Computed values

With r2SCAN+D3(BJ)+SOC, we obtain for ScAuZn (P-62m, no. 189) (remark: doubtful: it includes the strain energy of another functional's geometry) an E_form of -0.71 eV per atom.
Calculations on Sc2AsS (R-3m) with SevenNet-0 (machine-learned potential) yield an E_form of -1.65 eV per atom.
With r2SCAN+SOC, we obtain for La2Sc3 (R-3m, no. 166) (remark: doubtful: it includes the strain energy of another functional's geometry) an E_form of 0.08 eV per atom.
With DFT-PBEsol, we obtain for Li4Ge2S3O3 (P1, no. 1) an E_form of -1.31 eV per atom.
Calculations on BaSrAg2Sb2Se6 (Pm, no. 6) with DFT-PBEsol yield an E_form of -0.81 eV per atom.
Calculations on Mg5ZnGe3O12 (P1, no. 1) with DFT-PBEsol yield an E_form of -2.22 eV per atom.
With DFT-r2SCAN, we obtain for rock-salt SnAs an E_form of -0.06 eV per atom.
With PET-OMat-S (machine-learned potential), we obtain for Ba3La6CoCu2 (P-31m, no. 162) an E_form of 0.02 eV per atom.